We ran PBEsol on the (101) L10 iron platinum surface (17.5 Å film) and found that its surface formation energy is 2.12 J m-2.
When the (110) TiGeSi surface [F222] (6.3 Å film) is calculated with SevenNet-0 (machine-learned potential), the surface formation energy is 1.14 J m-2.
We ran r²SCAN on the (110) TiTaSi$_4$ surface [F222] (4.1 Å film) and found that its surface formation energy is 2.26 J m-2.
When the (0001) rhombohedral bismuth surface [R$\bar{3}$m] (3.9 Å film) is calculated with PBEsol, the surface formation energy is 0.25 J m-2. In the lab, Bi (phase not stated) shows a mean surface energy of 0.55 J/m² (523 K).
When the (110) ordered Hf$_{0.8}$Zr$_{0.2}$C surface [C2/m] (6.2 Å film) is calculated with PBEsol, the surface formation energy is 3.81 J m-2.
When the (11$\bar{2}$0) ordered Mg$_{0.5}$Hg$_{0.5}$Se$_{0.5}$Te$_{0.5}$ surface [R3m] (4.4 Å film) is calculated with PBEsol, the surface formation energy is 0.25 J m-2.
We ran PBEsol on the (001) orthorhombic copper monosulfide surface [Cmcm] (21.9 Å film) (remark: doubtful: it includes the strain energy of another functional's geometry) and found that its surface formation energy is 0.77 J m-2.
We ran LDA on the (001) Ta$_4$InTe$_4$Se$_4$ surface [F$\bar{4}$3m] (16.8 Å film) (remark: doubtful: it includes the strain energy of another functional's geometry) and found that its surface formation energy is 0.37 J m-2.
When the (100) monoclinic cobalt monogermanide surface [C2/m] (5.7 Å film) is calculated with LDA (remark: doubtful: it includes the strain energy of another functional's geometry), the surface formation energy is 2.17 J m-2.
When the (100) ordered Hg$_{0.8}$Zn$_{0.2}$Te surface [I$\bar{4}$m2] (9.3 Å film) is calculated with PBE, the surface formation energy is 0.12 J m-2.
We ran PBE on the (100) surface of TaWN2 [Imm2] (8.8 Å film) and found that its surface formation energy is 2.20 J m-2.
When the (110) RuCoZnGe surface [F$\bar{4}$3m] (8.2 Å film) is calculated with PBE (remark: doubtful: it includes the strain energy of another functional's geometry), the surface formation energy is 1.67 J m-2.
We ran PBEsol on the (010) surface of MgSb2 [P21/m] (10.1 Å film) and found that its surface formation energy is 0.49 J m-2.
We ran SevenNet-0 (machine-learned potential) on the (100) PtNi$_3$ surface [C2/m] (12.7 Å film) and found that its surface formation energy is 1.67 J m-2.
We ran LDA on the (100) face of silica (SiO$_2$) [I4$_1$/amd] (3.5 Å film) (remark: doubtful: it includes the strain energy of another functional's geometry) and found that its surface formation energy is 1.26 J m-2. Experiment gives SiO2 (amorphous) a mean surface energy of 0.27 J/m² (surface enthalpy).
We ran LDA on the (100) surface of PtNiSi2 [Pmn21] (3.5 Å film) and found that its surface formation energy is 1.74 J m-2.